r²SCAN+rVV10//rev-vdW-DF2 run on splitting of chemisorbed Rh(CH2CHCH2) into a rhodium adatom and adsorbed CH2CHCH2 on Rh(111) (remark: this method puts whole depositions too far uphill; the slab's lower magnetic state isn't used) finished: reaction energy with each species adsorbed separately = 0.10 eV